## trigonal SrLaIrO6 (P-31c)
r2SCAN meta-GGA results
N(E_F) with SOC: 0.55 per eV per atom

## trigonal Rb3CuAu2Cl9 (P-3m1)
r²SCAN+rVV10 results
N(E_F) with SOC: 0.18 per eV per atom

## hexagonal YMgSn (P-62m)
r2SCAN meta-GGA results
N(E_F) with SOC: 0.46 per eV per atom

## orthorhombic Fe3Ni3Ir2 (Immm)
r2SCAN meta-GGA results
N(E_F) with SOC: 0.93 per eV per atom
cohesive energy with SOC: 5.10 eV/atom

## hexagonal Nb4AuGeC2 (P-6m2)
r2SCAN meta-GGA results
N(E_F) with SOC: 0.56 per eV per atom

## tetragonal Ag6ZnSb (P4/mmm)
r2SCAN meta-GGA results
N(E_F) with SOC: 0.31 per eV per atom

## Sr2Ni4SnAs3 (P-4m2)
r2SCAN meta-GGA results
N(E_F) with SOC: 0.58 per eV per atom

## tetragonal Ca2PdCu3Sn4 (P-4m2)
r2SCAN meta-GGA results
N(E_F) with SOC: 0.42 per eV per atom